{"compound": "Fe7Al", "space_group": "Fm-3m", "method": "revTPSS", "density of states within about 0.2 eV of the Fermi level [states/eV per atom]": 0.860, "spin polarisation near the Fermi level [%]": -54.24, "largest spin moment on one atom [μB]": 2.628}
{"compound": "MnFe2PtPd2", "space_group": "P2/m", "method": "PBEsol", "remark": "not the ground state", "density of states within about 0.2 eV of the Fermi level [states/eV per atom]": 0.664, "spin polarisation near the Fermi level [%]": -41.84, "largest spin moment on one atom [μB]": 3.552}
{"compound": "YFeC2", "space_group": "P4/nmm", "method": "HSE03", "density of states within about 0.2 eV of the Fermi level [states/eV per atom]": 0.366, "spin polarisation near the Fermi level [%]": 1.62, "largest spin moment on one atom [μB]": 2.210}
{"compound": "La3ZrIr2Rh2", "space_group": "P4mm", "method": "vdW-DF-C09", "density of states within about 0.2 eV of the Fermi level [states/eV per atom]": 0.611}
{"compound": "Co2Pt", "space_group": "P-3m1", "method": "LDA", "density of states within about 0.2 eV of the Fermi level [states/eV per atom]": 0.860, "mean Fermi velocity [10⁵ m/s]": 4.024, "spin polarisation near the Fermi level [%]": -57.36, "largest spin moment on one atom [μB]": 1.737}
{"compound": "Cr2Zn2CoNi", "space_group": "Amm2", "method": "PBEsol", "density of states within about 0.2 eV of the Fermi level [states/eV per atom]": 0.508}
{"compound": "Ta2MnIn", "space_group": "P4/mmm", "system": "on the lattice of Hf2MnIn", "method": "vdW-DF2", "density of states within about 0.2 eV of the Fermi level [states/eV per atom]": 1.211, "mean Fermi velocity [10⁵ m/s]": 2.562}
{"compound": "CuBi", "space_group": "Pmma", "method": "rev-vdW-DF2", "density of states within about 0.2 eV of the Fermi level [states/eV per atom]": 0.350}